Calculated properties

Sc2TiN2 (Immm)
functional: r²SCAN
volume per atom: 12.9 Å^3/atom

Pd2Y3 (R-3)
functional: r²SCAN
volume per atom: 24.5 Å^3/atom